First-principles data

Q: What does PBEsol ΔSCF on r²SCAN geometries give for an Al atom (bonded to 4 O at 1.74 to 1.78 Å; 4.9 Å into the amorphous Al2O3 from the electrode's outer plane) in a stack of amorphous Al2O3 between TiN(001) electrodes (remark: atoms' shifts narrowly missed their lab check; one small model of the interface; the stack has a lower, rebuilt form; the oxide's binding energies are probably too high)?
A: The core-level Al 2p binding energy (from the Fermi level, calibrated to one measured line) is 75.47 eV.

Q: What does LAK ΔSCF on r²SCAN geometries give for the mean line of the regular Al atoms inside the electrode in a stack of Ti3AlC(001)/m-HfO2(001)/Ti3AlC(001) MIM structure (remark: one small model of the interface)?
A: The core-level Al 2p binding energy (from the Fermi level, calibrated to one measured line) is 72.11 eV.

Q: What does PBEsol ΔSCF on r²SCAN geometries give for an Al atom (bonded to 3 O at 1.87 to 1.97 Å and 3 W at 2.62 to 3.05 Å; 2.2 Å into the amorphous Al2O3 from the electrode's outer plane) in a stack of amorphous Al2O3 film between (110)-oriented tungsten electrodes (remark: atoms' shifts narrowly missed their lab check; one small model of the interface; the stack has a lower, rebuilt form; the oxide's binding energies are probably too high)?
A: The core-level Al 2p binding energy (from the Fermi level, calibrated to one measured line) is 74.25 eV.

Q: What does r²SCAN ΔSCF give for an added Al atom (bonded to 5 O at 1.76 to 1.92 Å; 3.1 Å into the amorphous HfO2 from the electrode's outer plane) at Al on Hf's site (3.1 Å into the amorphous HfO2 from the electrode's outer plane) in a stack of a-HfO2 between two TiN(001) contacts (5.2 extra O/nm²) (remark: atoms' shifts narrowly missed their lab check; one small model of the interface; the stack has a lower, rebuilt form; includes a wider rearrangement of the stack; the oxide's binding energies are probably too high)?
A: The core-level Al 2p binding energy (from the Fermi level, calibrated to one measured line) is 73.95 eV.